Crystal	Space group	System	Method	Remark	Result
amorphous In-Zn oxide (In:Zn = 2:1)	-	In atom (bonded to 5 O at 2.09 to 2.15 Å), defect-free, quenched sample 6	LAK on r2SCAN geometries	such values missed their lab check, which had only other elements; a learned potential made the glass	quadrupole coupling C_Q of ¹¹⁵In 131 MHz
H$_{3}$PO$_{4}$ attack on Si(OH)$_{2}$F-CH$_{2}$SiH$_{3}$ (a cluster representing SiC or SiCO) in water leading to Si–C cleavage	-	3 further explicit waters, etchant at 1 mol/L, associative path	r2SCAN-D4/SMD//B3LYP-D4	this method missed its lab check	Gibbs energy barrier at 25 °C (largest rise from the reactants or any minimum reached first) 141.8 kJ/mol; log10 of the Eyring rate per bond in s⁻¹ (25 °C, 1 mol/L of etchant) -12.0
HfSiO$_{4}$	I4$_{1}$/amd, tetragonal	Mn$_\text{Hf}$, charge +2, spin 5/2, about Cs symmetry, nucleus: Si with 4 O at 1.60 to 1.64 Å, 3.51 Å from the atom with the most spin	DD-PBE0 on HSE06 geometries	-	net spin on the atom (in its Voronoi cell) -0.018 electrons
(101)-oriented alpha-cristobalite SiO$_{2}$ with a silanol number of 4.9 OH/nm2 (all single silanols)	-	reaction O-Zr(NEtMe)3* → O-Zr(NEtMe)(NMeCHMe)* + HNEtMe (hydrogen transfer between ligands; following O-H* + Zr(NEtMe)4 → O-Zr(NEtMe)3* + HNEtMe; the grafted Zr is bonded to one O and one OH of the surface), 1.63 nm² cell	r2SCAN+rVV10	-	calculated gap of the thin slab with its surface states (before the step) 3.58 eV; calculated gap of the thin slab with its surface states (at the transition state) 3.13 eV
SiH$_{3}$N(CH$_{3}$)$_{2}$* → SiH$_{2}$N(CH$_{3}$)$_{2}$* + H* on Si-terminated CoSi$_{2}$(111) with 3.4 EtCp nm⁻² preadsorbed	-	1.49 nm² cell	RPBE//rev-vdW-DF2	the layer has a lower arrangement that the search missed; the barrier may be too high, as the path starts above the reactants' lowest state	energy of the transition state relative to the gas-phase reactant 3.34 eV
gas-phase ligand exchange between SiHCl$_{3}$ and SnCl$_{4}$ to form SiCl$_{4}$ and SnHCl$_{3}$	-	-	PW6B95-D3(BJ)//ωB97X-D3(BJ)	not checked against measurements	activation enthalpy at 298 K (from separated reactants, singlet path) 137.0 kJ/mol
interstitial oxygen close to the interface between Al$_{2}$O$_{3}$ and GaN(0001)	-	5.4 Å into the GaN from interface 2, the N face, (000-1), of GaN against Al2O3, bonded to 4 Ga at charge +2, bonded to 2 Ga + 1 N at charge 0	r2SCAN	one site in one model; includes a wider rearrangement of the stack; the defect moves or rebonds away from this site; the same calculation in HSE06 missed its lab check	transition level above valence band of GaN (+2/+1) 0.87 eV; transition level above valence band of GaN (+1/0) 1.16 eV
amorphous In-Ga-Zn oxide (In:Ga:Zn = 2:3:1)	-	O atom (bonded to 2 In and 1 Ga; 2.66 Å from the defect) at an O vacancy holding one H (charge -1; as H on metal; the missing O was bonded to 2 In and 2 Ga; nearest metals Ga at 1.8 Å, In at 2.4 Å, Ga at 2.5 Å, In at 3.1 Å and In at 3.3 Å)	r2SCAN	such values missed their lab check; a learned potential made the glass; it may ionize in a larger cell; metals trap two of the electrons, and in HSE06 such forms are almost never as stable as charge +1	quadrupole coupling C_Q of ¹⁷O 5.99 MHz; field-gradient asymmetry η 0.12
amorphous In-Zn oxide (In:Zn = 1:5)	-	H atom (neighbours Zn at 1.67 Å (which has 3 O), In at 2.22 Å (4 O); nearest O at 2.82 and 2.96 Å) at an O vacancy holding one H (charge 0; as H on metal; the missing O was bonded to 2 In and 1 Zn; nearest metals Zn at 2.0 Å, In at 2.1 Å, In at 2.6 Å, Zn at 2.8 Å and Zn at 3.0 Å)	LAK on r2SCAN geometries	not checked against measurements; a learned potential made the glass; it may ionize in a larger cell; this form is never the stable one in HSE06	isotropic ¹H hyperfine coupling 121 MHz; principal ¹H hyperfine value (smallest in size) 116 MHz; principal ¹H hyperfine value (middle in size) 118 MHz; principal ¹H hyperfine value (largest in size) 130 MHz
a-InGaZnO (In:Ga:Zn = 2:1:1)	-	O atom (of a hydroxyl; neighbours Ga at 1.98 Å (which has 4 O), Zn at 2.26 Å (5 O), In at 2.28 Å (6 O); H at 1.016 Å; 1.02 Å from the defect) at interstitial H (charge +1; as a hydroxyl; nearest metals Ga at 2.3 Å, Zn at 2.5 Å, In at 2.7 Å, Ga at 2.7 Å and Zn at 2.8 Å), 1 eV broadening, energy scale calibrated to ZnO's measured peak	r2SCAN with a full core hole	such values missed their lab check; a learned potential made the glass	onset of the O K-edge absorption (where the cross-section reaches 0.25 Mb) 533.58 eV; centroid of the O K-edge absorption (over 528 to 548 eV) 539.45 eV; peak energy of the O K-edge absorption (1st of 3 peaks) 536.7 eV; peak energy of the O K-edge absorption (2nd of 3 peaks) 538.9 eV; peak energy of the O K-edge absorption (3rd of 3 peaks) 545.3 eV
non-crystalline In-Zn oxide of metal composition In:Zn = 1:2	-	O atom (bonded to 1 In and 4 Zn; 3.18 Å from the defect) at an O vacancy (charge +2; the missing O was bonded to 2 In and 2 Zn; nearest metals In at 2.2 Å, Zn at 2.2 Å, In at 2.3 Å, Zn at 2.8 Å and Zn at 3.4 Å)	r2SCAN	not checked against measurements; a learned potential made the glass; without the cell's charged background, about 0.2 eV higher per unit of positive charge; with the core hole its sign may differ	initial-state O 1s binding-energy shift (relative to its element's mean in the defect-free film) -0.11 eV; initial-state O 1s binding-energy shift (relative to the same atom without the defect) 0.00 eV
CdTe (space group F-43m) doped with 4.5×10²⁰ cm⁻³ P occupying 3.12% of the Te sublattice	-	periodic array of neutral dopants, at the undoped r2SCAN+rVV10 lattice, no spin-orbit coupling	LAK on r2SCAN geometries	the same calculation in HSE06 missed its lab check	calculated change in the band gap on doping (between the host-like band edges) -0.029 eV
non-crystalline In-Ga oxide of metal composition In:Ga = 1:2	-	O atom (neighbours Ga at 1.83 Å (which has 4 O), Ga at 1.93 Å (4 O), Ga at 1.94 Å (5 O)), defect-free, quenched sample 6, 1 eV broadening, energy scale calibrated to ZnO's measured peak	r2SCAN with half a core hole	such values missed their lab check; a learned potential made the glass	onset of the O K-edge absorption (where the cross-section reaches 0.25 Mb) 533.18 eV; centroid of the O K-edge absorption (over 528 to 548 eV) 539.04 eV; peak energy of the O K-edge absorption (1st of 2 peaks) 535.7 eV; peak energy of the O K-edge absorption (2nd of 2 peaks) 538.2 eV
the aqueous conversion of [Mn(SO4)(H2O)5]⁺ (octahedral, quintet, ligand bound by 1 sulfuryl O) to [Mn(SO4)(H2O)4]⁺ (octahedral, quintet, ligand bound by 2 sulfuryl O)	-	balanced by liquid water; ligand, in any protonation state: sulfate	PBE0-D3(BJ)/SMD//B3LYP-D4 with no outer waters	not checked against measurements	standard Gibbs energy change at 25 °C -2.3 kJ/mol
zinc-blende GaAs	F-43m	interstitial Co, charge +1, spin 1, about Td symmetry, nucleus: Ga with 4 As at 2.45 to 2.46 Å, 8.39 Å from the atom with the most spin, mean of 24 alike	DD-PBE0 on HSE06 geometries	-	net spin on the atom (in its Voronoi cell) 0.001 electrons
gas-phase protolysis WH2Cp2 + CH3SH → WH(CH3S)Cp2 + H2	-	-	ωB97X-D3(BJ)	-	reaction entropy at 298 K and 1 bar -52.9 J/(mol K); zero-point contribution to the reaction enthalpy -10.9 kJ/mol
a-InGaZnO (In:Ga:Zn = 3:1:1)	-	O atom (bonded to 2 In and 2 Zn; to 2 In and 1 Zn without the defect; 2.68 Å from the defect) at an O vacancy (charge +2; the missing O was bonded to 2 In and 2 Zn; nearest metals Zn at 2.1 Å, In at 2.2 Å, In at 2.4 Å, Zn at 3.1 Å and In at 3.8 Å)	HSE06 on r2SCAN geometries	such values missed their lab check; a learned potential made the glass	quadrupole coupling C_Q of ¹⁷O -1.54 MHz
SiO$_{2}$ on the polar planes of GaN	-	Ga dangling bond (backed by three N) with Si in place of the Ga (charge 0; 0.6 Å into the GaN from the interface at the Ga face (0001) of GaN; nearest its centre are Si at 0.0 Å, N at 1.9 Å and N at 1.9 Å) in a stack	PBEsol on HSE06 geometries	atoms' shifts narrowly missed their lab check; one small model of the interface	initial-state N 1s binding-energy shift caused by the defect (mean over 3 atoms 1.9 Å from the defect's centre) 0.23 eV; initial-state Ga 2p binding-energy shift caused by the defect (mean over 2 atoms 3.1 Å from the defect's centre, the lower in value of 2 sorts there) 0.13 eV; initial-state Ga 2p binding-energy shift caused by the defect (mean over 2 atoms 3.1 Å from the defect's centre, the higher in value of 2 sorts there) 0.17 eV; initial-state O 1s binding-energy shift caused by the defect (one atom 3.2 Å from the defect's centre) 0.15 eV; initial-state Ga 2p binding-energy shift caused by the defect (one atom 3.2 Å from the defect's centre) 0.14 eV; initial-state Ga 2p binding-energy shift caused by the defect (one atom 3.3 Å from the defect's centre, the 3rd highest in value of 3 sorts there) 0.02 eV
amorphous In-Ga-Zn oxide (In:Ga:Zn = 1:2:1)	-	In atom (with a share of the trapped electrons; neighbours O at 2.11, 2.25, 2.40 and 2.42 Å; nearest metal Ga at 2.63 Å; 1.39 Å from the defect) at an O vacancy with one H 3.9 Å away (charge -1; as H on metal; the missing O was bonded to 1 In and 2 Ga; the metals nearest to the vacant site are In at 1.4 Å, Ga at 1.7 Å, Zn at 2.2 Å, Ga at 2.8 Å and Zn at 3.6 Å)	LAK ΔSCF on r2SCAN geometries	not checked against measurements; a learned potential made the glass; metals trap two of the electrons, and in HSE06 such forms are almost never as stable as charge +1; without the cell's charged background, about 0.2 eV higher per unit of positive charge	core-level In 3d binding-energy shift (relative to its element's mean in the defect-free film) 0.16 eV
Ti	P6$_{3}$/mmc, hexagonal	P trapped at a vacancy, vacancies in equilibrium, under 1 bar of P2, if no compound forms	PBEsol on rescaled r2SCAN geometries	not checked against measurements; beyond the dilute limit, so only a formal value	log10 of the solubility in P atoms per host atom (100 °C) 37.9; log10 of the solubility in P atoms per host atom (400 °C) 19.2; log10 of the solubility in P atoms per host atom (800 °C) 10.5
m-HfO$_{2}$	-	In$_\text{Hf}$–N$_\text{O}$ pair, charge +3, spin 1/2, on the O site with 3 Hf at a mean 2.08 Å, about C1 symmetry, nucleus: Hf with 7 O at 2.03 to 2.31 Å, 3.1 Å from the atom with the most spin	PBEsol on HSE06 geometries	the isotropic part lacks core polarization	isotropic ¹⁷⁷Hf hyperfine coupling a 26.3 MHz; axial ¹⁷⁷Hf hyperfine coupling b (A∥ = a + 2b) 2.38 MHz
Al at the coincidence interface of Ru(0001) with Si-terminated 3C-SiC(111)	-	one solute atom per 0.76 nm², matched at 4:3 surface cells, rotated by 30°, SiC strained by 1.4% and 1.4%	r2SCAN	this method missed its lab check; an idealized interface, with no sites tried inside the SiC; a lower, rearranged form on a fracture surface isn't counted	Rice-Wang change in the work of separation per solute atom (negative if embrittling) (solute on the Ru fracture surface) -0.45 eV; change in the work of separation per area (solute on the Ru fracture surface) -0.09 J/m²
Pt$_{2}$Si	I4/mmm, tetragonal	free-standing 1.43 nm thick (112) film, 7 atomic layers	PBEsol on rescaled r2SCAN geometries	not checked against measurements	excess energy over the bulk crystal (0 K) 0.221 eV/atom; excess energy per nominal surface area (0 K) 1.64 J/m²
Pd at the Σ5 (210)[001] symmetric tilt grain boundary in fcc Rh	-	substituting for Rh 2.8 Å from the boundary plane, one solute atom per 0.81 nm²	r2SCAN	this method missed its lab check	segregation energy from a substitutional site in bulk Rh (negative if bound) -0.02 eV